Simulation summary

Task: estimate the r2SCAN result for Cu on Ga's site at the threading edge (a-type) dislocation in GaN (No. 186) (Burgers vector 1/3⟨11-20⟩, line along [0001], glide plane (1-100), core structure: 8 ring, one defect per 10.4 Å of line) (remark: not checked against measurements).
Answer: Fermi level above the bulk VBM at which the defect at the core changes between charge states 0 and -1 1.15 eV, Fermi level above the bulk VBM at which the defect in the bulk changes between charge states +1 and 0 0.19 eV, Fermi level above the bulk VBM at which the defect in the bulk changes between charge states 0 and -1 0.92 eV and Fermi level above the bulk VBM at which the defect in the bulk changes between charge states -1 and -2 2.29 eV

Task: estimate the HSE06 on r2SCAN geometries result for Ag on Si's site at the 30° Shockley partial in Si (No. 227) (Burgers vector 1/6⟨112⟩, line along ⟨110⟩, glide plane (111), core structure: glide set, with its core atoms paired along the line, one defect per 15.4 Å of line) (remark: not checked against measurements).
Answer: Fermi level above the bulk VBM at which the defect in the bulk changes between charge states -1 and -2 1.13 eV

Task: estimate the r2SCAN result for Ni on Si's site at the C core of the 90° Shockley partial in SiC (No. 216) (Burgers vector 1/6⟨112⟩, line along ⟨110⟩, glide plane (111), core structure: glide set, with the double-period reconstruction, one defect per 12.3 Å of line) (remark: not checked against measurements).
Answer: Fermi level above the bulk VBM at which the defect at the core changes between charge states 0 and -1 1.01 eV, Fermi level above the bulk VBM at which the defect in the bulk changes between charge states +2 and +1 0.03 eV, Fermi level above the bulk VBM at which the defect in the bulk changes between charge states +1 and 0 0.41 eV and Fermi level above the bulk VBM at which the defect in the bulk changes between charge states 0 and -1 0.86 eV

Task: estimate the HSE06 on r2SCAN geometries result for the In vacancy at the P core of the perfect 60° dislocation in InP (No. 216) (Burgers vector 1/2⟨110⟩, line along ⟨110⟩, glide plane (111), core structure: glide set, with a 5/7 ring and a single period, one defect per 16.7 Å of line) (remark: not checked against measurements; includes the potential of a charged line, which depends on the cell; a neighbour fills the vacancy at the core or in the bulk).
Answer: Fermi level above the bulk VBM at which the defect at the core changes between charge states +1 and -1 1.01 eV